r2SCAN gives orthorhombic W2Mo3Si3 [Ibam] (remark: 26% if the elements aren't told apart) a largest {hkl} Wulff area fraction of 15 %. r2SCAN predicts that monoclinic Ca3NdMn4O12 [Pm] (remark: 44% if the elements aren't told apart) has a largest {hkl} Wulff area fraction of 24 %. r²SCAN+rVV10 predicts that tetragonal Th4Si3S [I4/mmm] (remark: 92% if the elements aren't told apart) has a largest {hkl} Wulff area fraction of 64 %. r2SCAN gives Sc3UN4 [I4/mmm] (remark: 100% if the elements aren't told apart) a largest {hkl} Wulff area fraction of 68 %.